amorphous Ga-Zn oxide (Ga:Zn = 1:1), O atom (neighbours Ga at 1.91 Å (which has 4 O), Zn at 1.92 Å (4 O), Zn at 1.98 Å (4 O), Zn at 2.17 Å (4 O); 3.84 Å from the defect) at an O vacancy (charge 0; the missing O was bonded to 2 Ga and 1 Zn; nearest metals Ga at 1.5 Å, Ga at 1.7 Å, Ga at 3.5 Å, Ga at 3.6 Å and Zn at 3.6 Å) | DFT-r2SCAN (remark: not checked against measurements; a learned potential made the glass; includes a lasting rearrangement of the glass; with the core hole its sign may differ) | ΔEB(O 1s, initial state) with respect to the pristine-film O average -0.14 eV | defect-induced initial-state shift in the O 1s binding energy of the same atom 0.36 eV
zinc-blende boron nitride, Mg–O defect pair (Mg_B–O_N), energetically preferred configuration in each charge state | DD-r²SCAN (remark: not checked against measurements) | lowest principal elastic dipole moment at charge 0 (positive sign: defect expands the lattice) 23.1 eV | median of the three elastic dipole tensor eigenvalues for the defect with charge 0 (positive when the crystal tends to expand) 24.3 eV | largest principal value of the elastic dipole tensor in charge state 0 (positive for lattice expansion) 24.3 eV
SiH3N(CH3)2* on Si-terminated tetragonal WSi2(112) with Br* preadsorbed at 6.4 nm⁻², 1.24 nm² surface supercell | rev-vdW-DF2 (remark: this method missed its lab check on clean surfaces; the surface itself rearranges; the layer has a lower arrangement that the search missed; it binds differently on the clean surface) | E_ads − E_ads(clean surface), positive if weaker 0.89 eV
2H-WS2 (P63/mmc) substitutionally doped with antimony to 7.7×10²⁰ cm⁻³ (2.08% of the sulfur sites), layered crystal in bulk form, neutral dopant superlattice, r2SCAN+rVV10 cell parameters of the undoped host, SOC excluded | HSE06 on r²SCAN+rVV10 geometries (remark: this method missed its lab check) | rigid-band optical effective mass of the undoped host along the c axis at the same hole density 0.889 mₑ | m*_opt ⊥ c (rigid-band model of the undoped host at the same hole density) 0.682 mₑ
clean Al(111) surface after addition of 1.2 F/nm², recoil ejection of AlF from the surface, whole AlF group kicked along the outward surface normal, 6 Al–Al bonds to the surface, group's Al atom 1.69 Å below the topmost atom, 0.83 nm² cell, 0 K | r²SCAN molecular dynamics (remark: not checked against measurements) | estimated outward kinetic energy Ek retained by AlF after ejection by a recoil of 2.57 eV 0.01 eV | estimated outward kinetic energy Ek retained by AlF after ejection by a recoil of 2.711 eV 0.15 eV | estimated outward kinetic energy Ek retained by AlF after ejection by a recoil of 3.519 eV 1.01 eV
amorphous SiO_x network with stoichiometry x = 1.75 (represented by Si40O70), reaction Si-O + HCl → Si-Cl + H-O of one molecule with one Si-O bond, at one typical 1.63 Å bond of the attacked SiO4 unit, leaving O shared by 2 Si with a bond angle of 137°, molecule adjacent prior to reaction | r²SCAN+rVV10 (remark: the glass is a bond-switching model) | partial charge of the attacked silicon from Bader analysis 3.26 e | QTAIM charge of the leaving O atom -1.63 e | Bader charge on the Cl atom of the molecule -0.32 e | Bader charge on the transferred H atom 0.33 e
β-gallium sesquioxide, Fe–N defect pair (Fe_Ga–N_O), defect charge +1, electron spin 5/2, Ga site with 6 bonds to O averaging 2.00 Å plus O site with 3 bonds to Ga averaging 1.87 Å, symmetry close to Cs | PBEsol on HSE06 geometries | total spin population on the Fe atoms 4.01 electrons | total spin population on the Ga atoms 0.07 electrons | total spin population on the N atoms 0.13 electrons | total spin population on the O atoms 0.79 electrons
In-Ga-Zn oxide (amorphous, 2:1:1 metal atomic ratio), O atom (bonded to 1 In, 1 Ga and 2 Zn; 2.40 Å from the defect) at an O vacancy holding one H (charge -1; as H on metal; the missing O was bonded to 1 Ga and 2 Zn; nearest metals Zn at 1.6 Å, Ga at 1.6 Å, Zn at 2.6 Å, Zn at 2.7 Å and Zn at 3.4 Å) | DFT-r2SCAN (remark: not checked against measurements; a learned potential made the glass; it may ionize in a larger cell; metals trap two of the electrons, and in HSE06 such forms are almost never as stable as charge +1; without the cell's charged background, about 0.2 eV higher per unit of positive charge; with the core hole its sign may differ) | ΔEB(O 1s, initial state) with respect to the pristine-film O average 0.21 eV | defect-induced initial-state shift in the O 1s binding energy of the same atom -0.23 eV
Si0.5Ge0.5(100) p(2×2), clean, with buckled (asymmetric) dimers, etch step CCl4(g) → CCl2 (near the surface, with no covalent bond to it) + Cl (on 1 Ge) + Cl (on 1 Si) (CCl4 breaking its C-Cl bond), 1.22 nm² supercell | rev-vdW-DF2//r²SCAN+rVV10 (remark: not checked against measurements; one random arrangement of the alloy) | ΔE of the same dissociation, separated reactants to lowest-energy product found, bonding not necessarily as in the equation -3.26 eV
hydroxylated (101) face of α-cristobalite SiO2 with 4.9 OH nm⁻² present as single silanols, band of the symmetric C-H stretch of CH2 bonded to C and N (mixed with the symmetric C-H stretch of CH3 bonded to C; one mode per cell) at the reacting site after the step O-H* + SiMe3(NEt2) → O-SiMe2(NEt2)* + CH4, 1.6 nm² supercell | r²SCAN+rVV10 (remark: the product may have lower forms) | mean length of the bonds involved in the stretch 1.095 angstrom | longitudinal Cartesian force constant between the bonded atoms 29.2 eV/Å² | contribution of the assigned motion to the band 62 %
indium gallium zinc oxide (P2/m), N–Sn defect pair (N_O–Sn_In), ordered cations, In-site coordination 6 O (2.19 Å mean) and O-site coordination 3 In + 1 Zn (2.12 Å mean), magnetic moment 2 μB at charge +2 and 1 μB at charge +1, metastable structure in charge state +1 | HSE06 + one-dimensional multiphonon theory (remark: one charge is never the lowest (negative U); the pair isn't bound at some charges; such values missed their lab check badly, and real capture can be far faster) | hole capture cross section by direct multiphonon emission at 300 K for the defect in charge state +1 2.4e-19 cm² | hole capture cross section by direct multiphonon emission at 150 K for the defect in charge state +1 1.2e-20 cm² | hole capture cross section by direct multiphonon emission at 450 K for the defect in charge state +1 1e-18 cm² | hole capture coefficient Cp at 300 K by direct multiphonon capture, initial charge state +1 2e-12 cm³/s | thermal activation energy of σp near 300 K, hole capture by the defect in charge state +1 0.10 eV
amorphous InGaO_x (In/Ga = 1/1), O atom (bonded to 3 In and 1 Ga; 3.97 Å from the defect) at interstitial H (charge -1; as H on metal; nearest metals In at 1.8 Å, In at 2.1 Å, In at 3.1 Å, Ga at 3.3 Å and Ga at 3.3 Å) | DFT-r2SCAN (remark: not checked against measurements; a learned potential made the glass; usually not the lowest form at this charge; includes a lasting rearrangement of the glass; without the cell's charged background, about 0.2 eV higher per unit of positive charge; with the core hole its sign may differ) | ΔEB(O 1s, initial state) with respect to the pristine-film O average -0.01 eV | defect-induced initial-state shift in the O 1s binding energy of the same atom 0.15 eV
amorphous InGaO_x (In/Ga = 1/5), Ga atom (bonded to 5 O; 3.50 Å from the defect) at interstitial H (charge -1; as H on metal; nearest metals Ga at 1.5 Å, Ga at 3.0 Å, Ga at 3.0 Å, Ga at 3.2 Å and Ga at 3.3 Å) | DFT-r2SCAN (remark: such values missed their lab check; a learned potential made the glass; usually not the lowest form at this charge) | quadrupole interaction constant C_Q of the ⁷¹Ga nucleus -9.0 MHz | quadrupole asymmetry parameter η 0.58
ordered Ga0.875Al0.125As (F-43m), Rh-on-Al substitution, atomically ordered alloy | G0W0@r²SCAN + r²SCAN relaxation energies (remark: spin-orbit coupling matters here, and is left out; less sure for a partly filled d or f shell; a charge may not be stable; a lower state may be missing; not converged with the cell's size; not checked against measurements) | double donor level (2+/+) above Ev 0.09 eV
amorphous Ga-Zn oxide (Ga:Zn = 1:5), O atom (neighbours Ga at 1.80 Å (which has 3 O), Ga at 1.86 Å (4 O), Zn at 1.99 Å (4 O); 2.76 Å from the defect) at an O vacancy (charge +2; the missing O was bonded to 2 Ga and 1 Zn; nearest metals Ga at 2.1 Å, Zn at 2.6 Å, Zn at 3.0 Å, Ga at 3.3 Å and Zn at 3.4 Å) | r²SCAN with half a core hole (remark: such values missed their lab check; a learned potential made the glass) | O K-edge XAS onset shift vs. the same atom in the defect-free structure -0.54 eV | shift in the center of gravity of the O K-edge absorption relative to the same atom without the defect -0.14 eV
bare β-Si3N4(0001), N atom (bonded to 2 C and Hf, and to Si of the surface; one of 3 alike) of intact adsorbed Hf(NEtMe)4, coverage 0.67 per nm² | HSE06 ΔSCF on r²SCAN+rVV10 geometries (remark: not checked against measurements; the surface is metastable, as it has a lower form; partly dissociated, with a bond stretched by over 18%) | N 1s core-level shift relative to N bonded to 2 C and one Hf in gas-phase Hf(NEtMe)4 1.79 eV
aluminium arsenide (F-43m), biaxial tension, εxx = εyy, σzz = 0, z ⊥ (100) | DFT-r2SCAN | out-of-plane strain at 12% biaxial strain -13.0 % | out-of-plane strain at 14% biaxial strain -15.4 % | out-of-plane strain at 16% biaxial strain -17.6 % | out-of-plane strain at 18% biaxial strain -20.0 % | out-of-plane strain at 20% biaxial strain -23.1 % | out-of-plane strain at 22% biaxial strain -26.4 %
amorphous GaZnO_x (Ga/Zn = 2/1), O atom (bonded to 3 Ga and 1 Zn; to 2 Ga and 1 Zn without the defect; 3.06 Å from the defect) at an O vacancy with one H 3.0 Å away (charge -1; as H on metal; the missing O was bonded to 2 Ga and 2 Zn; the metals nearest to the vacant site are Ga at 1.1 Å, Ga at 1.7 Å, Zn at 2.5 Å, Ga at 3.2 Å and Zn at 3.4 Å) | DFT-r2SCAN (remark: such values missed their lab check; a learned potential made the glass; metals trap two of the electrons; includes a lasting rearrangement of the glass) | C_Q(¹⁷O) -2.50 MHz | quadrupole asymmetry parameter η 0.64
clean MgO(100), ligand transfer O* + PF5 → O-PF4* + F*, which hands F to a top Mg atom (originally bonded to 5 O), surface unit cell of 1.41 nm² | RPBE//r²SCAN+rVV10 (remark: not checked against measurements; includes a rearrangement of the surface) | energy change from the separated reactants to the product 0.13 eV
atomic H on I-precovered Mo(321) (5.4 I/nm²), 1.11 nm² surface supercell | rev-vdW-DF2 (remark: this method missed its lab check on clean surfaces) | H2(g)-referenced formation energy -0.55 eV | E_ads − E_ads(clean surface), positive if weaker 0.22 eV
unmodified palladium (111), ordered monolayer of the carboxylic acid C19H38O2 (R-COOH → RCOO* + ½ H2, R = octadecyl), 5.09 molecules/nm², 1 per cell | rev-vdW-DF2 (remark: this kind of calculation missed its lab check; r2SCAN+rVV10's magnetism here may be an artefact) | z_max(molecules) − z_max(uncoated surface), excluding H atoms 22.7 angstrom
amorphous CoSi, melt-quenched, begun with parallel moments, atoms at rest | PBEsol + Kubo-Greenwood (remark: this method missed its lab check on glasses; the true value may be far higher, owing to localization; a learned potential made the glass) | channel-resolved ρ0, spin parallel to the initial moments 560 μΩ·cm | spin-channel residual resistivity, antiparallel to the starting moments 570 μΩ·cm
the reaction Rh(C2H4)2(Cp)* + O* → Rh(C2H4)2* + cyclo[CH(O)CHCHCHCH]* on Rh(111) precovered with 10.2 O per nm², 1.57 nm² cell | rev-vdW-DF2 (remark: this method missed its lab check on clean surfaces' barriers; includes a transfer of charge that depends on the cell, and is probably overstated; only an estimate, as no saddle converged) | E_act vs. separately adsorbed reactants 1.58 eV
anatase titanium(IV) oxide, Bi-on-Ti substitution, spin-polarized, total moment 1 μB at charge state 0 and 0 μB at charge state -1 | HISS (remark: one charge is never the lowest (negative U); such barriers missed their lab check, and real ones can be far lower) | classical electron capture barrier at charge 0 from the configuration coordinate diagram 0.06 eV | Marcus barrier height for electron trapping at the defect with charge 0 0.06 eV
wurtzite zinc monoxide (P6_3mc), Cu–S defect pair (Cu_Zn–S_O), charge +1, spin 1, about Cs symmetry, nucleus: O with 1 Cu at 1.90 Å and 3 Zn at 2.02 to 2.03 Å, 1.9 Å from the atom with the most spin | DFT-HSE06 | oxygen-17 hyperfine interaction tensor eigenvalue closest to zero -5.50 MHz | ¹⁷O A-tensor eigenvalue of intermediate magnitude -9.68 MHz | largest-magnitude principal value of the ¹⁷O hyperfine tensor -64.9 MHz | core correction A1c to the ¹⁷O Fermi-contact hyperfine coupling 17.7 MHz
single N atom inserted into amorphous Ta50C25N25, one simulation cell, preferred (lowest-energy) site, with Ta at 2.02, 2.06, 2.12, 2.27, 2.58 Å | DFT-r2SCAN (remark: a most stable site has a host atom moved to another place, and a lower one may have been missed; a learned potential made the glass) | ν_min of the three N modes (host fixed) 372 cm^-1 | N vibrational frequency (host atoms fixed, middle of three modes) 492 cm^-1 | highest of the three N vibrational frequencies with host atoms fixed 718 cm^-1
monoclinic zirconium(IV) oxide, Si–Ti defect pair (Si_Zr–Ti_Zr), charge +1, spin 1/2, about C1 symmetry, nucleus: Zr with 7 O at 2.02 to 2.46 Å, 2.12 Å from the atom with the most spin | DD-PBE0 on HSE06 geometries (remark: a lower, rearranged state exists; the isotropic part is numerically unsure by about 3 MHz; the isotropic part lacks core polarization) | ⁹¹Zr Fermi contact term A_iso 11.6 MHz
CHOH* → HCO* + H* on the N-terminated ε-TaN(10-11) surface | harmonic transition-state theory on optB88-vdW//rev-vdW-DF2 (remark: the same calculation in rev-vdW-DF2 missed its lab check on barriers) | decadic logarithm of the forward rate coefficient in s⁻¹ at 200 °C 8.3 | decadic logarithm of the forward rate coefficient in s⁻¹ at 300 °C 9.1 | decadic logarithm of the forward rate coefficient in s⁻¹ at 400 °C 9.6 | log10(k_rev/s⁻¹) at 300 °C, per site at unit coverages -8.7
gas-phase oxidative addition Rh(MeCp) + CH4 → RhH(MeCp)(CH3) | PBE0-D3(BJ)//ωB97X-D3(BJ) (remark: the same calculation in ωB97M-V missed its lab check on activation energies) | TS enthalpy at 298 K relative to separated reactants (singlet pathway, step 2 of 2) -1.8 kJ/mol
GaAlAs2:C (P-4m2, [C] = 6.8×10²⁰ cm⁻³, 6.25% of Ga sites), ordered alloy supercell, periodic charge-neutral doping, pristine r2SCAN lattice constants, SOC not included | LAK on r²SCAN geometries (remark: not checked against measurements) | calculated mean energy of the minority-spin in-gap impurity band above the valence band maximum 1.49 eV | calculated lower edge of the spin-down (minority) in-gap impurity band relative to EV 0.98 eV | calculated in-gap IB maximum, E_max − Ev (minority spin) 1.64 eV | minority-spin (↓) in-gap IB filling 11 % | C-projected weight of the in-gap impurity band (minority spin) 20 % | proportion of the impurity-induced minority-spin gap states on the carbon atom's nearest neighbours 34 %
the gas-phase insertion HfF4 + SiF2 → Hf(SiF3)F3 | PBE0-D3(BJ)//ωB97X-D3(BJ) (remark: the same calculation in ωB97M-V missed its lab check on transition metals' reaction enthalpies; a species has a lower isomer) | ΔHr(T = 298 K) -68.8 kJ/mol
dissociation of adsorbed SiH3Cl into SiH3* and Cl* on Ni-terminated δ-Ni2Si(100) (lattice parameters b < a < c) bearing 13.4 Si atoms per nm², 1.05 nm² surface supercell | RPBE//rev-vdW-DF2 (remark: it binds differently on the clean surface) | ETS(covered) − ETS(clean), both relative to the gas phase 1.30 eV